Simulation summary

PBE predicts that hafnium incorporated on the titanium sublattice (HfTi) in BaTi2As2O (space group P4/mmm, tetragonal) (1 in 8) (remark: doubtful: it includes the strain energy of another functional's geometry) has a substitution energy of 0.02 eV. r2SCAN+D3(BJ)-ATM predicts that silicon incorporated on the gallium sublattice (SiGa) in a sheet of GaTeCl (1 in 12) (remark: doubtful: it includes the strain energy of another functional's geometry) has a substitution energy of 1.88 eV. PBE+D3(BJ) gives rhodium incorporated on the palladium sublattice (RhPd) in palladium disulfide (space group Pbca, orthorhombic) (1 in 8) a substitution energy of -0.13 eV. PBE gives Sb substituting for Bi (site 6 of 6) in GaAlBi2 (space group P1) (1 in 12) a substitution energy of -0.41 eV. PET-OMAD-S (machine-learned potential) predicts that scandium incorporated on the tantalum sublattice (ScTa) (site 2 of 2) in Hf2Ta2NbC5 (space group Cm, monoclinic) (1 in 6) has a substitution energy of -0.42 eV. PBE gives arsenic incorporated on the oxygen sublattice (AsO) (next to 3 Cd and 1 Zn) in ordered Cd0.5Zn0.5O (space group R3m, rhombohedral) (1 in 14) a substitution energy of 4.34 eV. PBE predicts that cadmium incorporated on the aluminum sublattice (CdAl) in ordered AlAs0.5P0.5 (space group P-4m2, tetragonal) (1 in 16) has a substitution energy of 1.75 eV. r²SCAN gives Ag substituting for Pd in ThPd4Al8 (space group C2/m) (1 in 8) a substitution energy of 1.76 eV. PET-OMat-S+D3(BJ) (machine-learned potential) gives bismuth incorporated on the titanium sublattice (BiTi) in Hf3TiS5Se3 (space group P3m1, trigonal) (1 in 4) a substitution energy of 3.35 eV. SevenNet-l3i5 (machine-learned potential) gives H substituting for O (site 1 of 3) in Ta2O5 (space group Cmmm) (1 in 20) a substitution energy of 4.36 eV. SevenNet-l3i5 (machine-learned potential) gives Se substituting for N (next to 3 In and 3 Sc) in Sc4In3N7 (space group P-1) (1 in 14) a substitution energy of 2.01 eV. r2SCAN+D3(BJ) gives hydrogen incorporated on the oxygen sublattice (HO) in alpha-quartz germanium oxide (1 in 18) a substitution energy of 4.39 eV. PBE predicts that sulfur incorporated on the boron sublattice (SB) (next to 2 B, 3 Fe and 4 Ni) in FeNiB2 (space group Pmn21, orthorhombic) (1 in 16) has a substitution energy of 2.78 eV. PBE gives Zn substituting for Al in In2AlAsSb2 (space group Imm2) (under -4.5% of biaxial strain in the (001) plane ({001} on the underlying tetragonal axes), 1 in 5) a substitution energy of 0.43 eV. PBE gives Zr substituting for Nb in Nb (space group Im-3m) (1 in 32) a substitution energy of 0.32 eV. PBE+D3(BJ) gives gallium incorporated on the tin sublattice (GaSn) in HfSnS2Te2 (space group P3m1, trigonal) (under -0.5% of biaxial strain in the (0001) plane, 1 in 4) a substitution energy of -0.25 eV. PBE+D3(BJ) gives La substituting for Ba in cubic BaSnO3 (space group Pm-3m) (1 in 8) (remark: doubtful: it includes the strain energy of another functional's geometry) a substitution energy of -0.96 eV. PBE gives silicon incorporated on the nitrogen sublattice (SiN) (site 1 of 3) in Al4N3P (space group Pm, monoclinic) (under +1.5% of biaxial strain in the (001) plane (on the ordered crystal's own axes), 1 in 12) (remark: doubtful) a substitution energy of 4.72 eV. PBE+D3(BJ) predicts that iodine incorporated on the selenium sublattice (ISe) (3-fold site) in orthorhombic antimony(III) selenide (space group Pnma, orthorhombic) (1 in 24) has a substitution energy of 0.21 eV. PBE gives tantalum incorporated on the titanium sublattice (TaTi) in titanium orthosilicate (space group C2, monoclinic) (1 in 6) (remark: doubtful: it includes the strain energy of another functional's geometry) a substitution energy of 2.10 eV. PET-OMat-S (machine-learned potential) gives antimony incorporated on the tin sublattice (SbSn) (site 2 of 2) in a sheet of ordered Sn0.75Si0.25S2 (1 in 6) a substitution energy of 0.93 eV. PBEsol gives germanium incorporated on the silicon sublattice (GeSi) (next to 4 Hf and 4 Si) in hafnium disilicide (space group C2/c, monoclinic) (1 in 20) a substitution energy of 0.19 eV. PET-MAD-S 1.6 (machine-learned potential) predicts that tin incorporated on the aluminum sublattice (SnAl) in AlCu (space group R-3m, rhombohedral) (1 in 16) has a substitution energy of 1.12 eV. PBEsol gives carbon incorporated on the arsenic sublattice (CAs) (site 1 of 3) in ordered InP0.25As0.75 (space group R3m, rhombohedral) (1 in 12) a substitution energy of 3.17 eV. MACE-MPA-0 (machine-learned potential) gives In substituting for Sn (site 1 of 2) in a sheet of TaSn3Se8 (1 in 6) a substitution energy of -0.08 eV. r²SCAN predicts that sulfur incorporated on the nitrogen sublattice (SN) (site 4 of 5) in Sc2In2GaN5 (space group Cm, monoclinic) (1 in 15) has a substitution energy of 1.62 eV. PBEsol gives sulfur incorporated on the selenium sublattice (SSe) in nickel diselenide (space group Pa-3, cubic) (1 in 16) a substitution energy of 0.04 eV. MACE-MPA-0 (machine-learned potential) predicts that phosphorus incorporated on the arsenic sublattice (PAs) (next to 3 Ga and 3 Ti) in Ti2GaAs3 (space group P-6m2, hexagonal) (1 in 12) has a substitution energy of -0.32 eV. SevenNet-l3i5 (machine-learned potential) predicts that chlorine incorporated on the oxygen sublattice (ClO) in cuprite (dicopper oxide) (1 in 8) has a substitution energy of 1.44 eV. PET-MAD-S 1.6 (machine-learned potential) gives Cd substituting for Ti (site 2 of 2) in Ti4C3 (space group R-3m) (1 in 16) a substitution energy of 2.87 eV. r2SCAN+rVV10 gives Cd substituting for Al (site 1 of 4) in Al2GaN3 (space group P3m1) (1 in 16) (remark: doubtful: it includes the strain energy of another functional's geometry) a substitution energy of 6.17 eV. LDA gives gallium incorporated on the aluminum sublattice (GaAl) in Zr2AlN (space group P63/mmc, hexagonal) (1 in 8) (remark: doubtful: it includes the strain energy of another functional's geometry) a substitution energy of -0.26 eV.